Simulation summary

Ge₂Si₇C [Imm2] (shear strain of +1.5% between the [010] and [100] directions) was studied in r2SCAN meta-GGA, where its energy relative to the unstrained cell equals 0.744 meV/atom and its shear stress equals 0.862 GPa.
Within SevenNet-l3i5+D3(BJ) (machine-learned potential), Cd4ZnSe5 [I-4] (-2.4% biaxial strain in the (001) plane) is found to have an energy relative to the unstrained cell of 4.002 meV/atom and a mean in-plane stress, positive in tension of -0.987 GPa.
PdPt4 [C2/m] (+1% uniaxial strain along [010]) was studied in SevenNet-l3i5 (machine-learned potential), where its energy relative to the unstrained cell equals 0.757 meV/atom and its uniaxial stress, positive in tension equals 1.507 GPa.
Within DFT (PBEsol), Rb₄HfSe₄ [I-42m] (+2.25% (001) biaxial strain, out-of-plane dimension fixed) is found to have an energy relative to the unstrained cell of 2.803 meV/atom and a mean in-plane stress, positive in tension of 0.548 GPa.
Within CHGNet 0.3.0 (machine-learned potential), Ti₃Si₅Ge [C2] (uniaxial ε_[100] = -2.25%, ε_⊥ = 0) is found to have an energy relative to the unstrained cell of 3.311 meV/atom and a uniaxial stress, positive in tension of -3.294 GPa.
Within DFT (PBEsol), GaAlPAs [Pmm2] (+2.25% (100) biaxial strain, out-of-plane dimension fixed) is found to have an energy relative to the unstrained cell of 11.73 meV/atom and a mean in-plane stress, positive in tension of 3.927 GPa.
Within r²SCAN+D4, Sb₄Te₃ [R-3m] (uniaxial ε_[11-20] = -4.5%, ε_⊥ = 0) is found to have an energy relative to the unstrained cell of 17.40 meV/atom and a uniaxial stress, positive in tension of -3.965 GPa.
Within SevenNet-0 (machine-learned potential), FeIr₂Co [Pmmn] (+2% (001) biaxial strain, out-of-plane dimension fixed) is found to have an energy relative to the unstrained cell of 16.63 meV/atom and a mean in-plane stress, positive in tension of 9.972 GPa.
ZnS [P6₃mc] ((0001)-plane biaxial strain: +1%) was studied in Stillinger-Weber (force field), where its energy relative to the unstrained cell equals 1.159 meV/atom and its mean in-plane stress, positive in tension equals 0.923 GPa.
Y7Ni2TeSe [Imm2] (+1% uniaxial strain along [001], other dimensions held) was studied in MACE-MPA-0 (machine-learned potential), where its energy relative to the unstrained cell equals 0.661 meV/atom and its uniaxial stress, positive in tension equals 0.820 GPa.
Within PET-OMAD-S+D3(BJ) (machine-learned potential), InAlPAs [P3m1] (+3% uniaxial strain along [1-100]) is found to have an energy relative to the unstrained cell of 5.382 meV/atom and a uniaxial stress, positive in tension of 2.493 GPa.
Within DFT (PBEsol), La₂YScO₆ [P2₁/c] ((001)-plane biaxial strain: +0.8%) is found to have an energy relative to the unstrained cell of 1.409 meV/atom and a mean in-plane stress, positive in tension of 2.188 GPa.